First-principles data

* Ba2CuO3 (Immm): PBEsol formation energy -2.0 eV atom⁻¹
* Zr3CN2 (P-3m1): LDA (remark: doubtful: it includes the strain energy of another functional's geometry) formation energy -1.8 eV atom⁻¹
* Pt2Mo-type MoNi2 (Immm): MACE-MPA-0 (machine-learned potential) formation energy -0.1 eV atom⁻¹
* ZrSn2GeO8 (I-4): r2SCAN (remark: doubtful: it includes the strain energy of another functional's geometry) formation energy -2.2 eV atom⁻¹
* Sn2HfGe3Si2O16 (Pmm2): PBEsol formation energy -2.2 eV atom⁻¹
* HfZr2SnSe8 (C2/m): r2SCAN+rVV10 formation energy -1.3 eV atom⁻¹
* Li4Ag2InBi (R3m): MACE-MPA-0 (machine-learned potential) formation energy -0.3 eV atom⁻¹
* 1T-tin(IV) selenide: PBE+D3(BJ) formation energy -0.4 eV atom⁻¹ [expt.: formation enthalpy = -121.34 kJ/mol]
* ordered BaZr0.5Ti0.5O3 (Fm-3m): PBEsol formation energy -3.3 eV atom⁻¹
* Hf2TiMoC4 (C2/m): PET-OMat-S (machine-learned potential) formation energy -0.7 eV atom⁻¹
* BiSbSe2Te (R-3m): SevenNet-l3i5+D3(BJ) (machine-learned potential) formation energy -0.3 eV atom⁻¹
* MgZn2O3 (Cm): rSCAN (remark: doubtful: it includes the strain energy of another functional's geometry) formation energy -2.0 eV atom⁻¹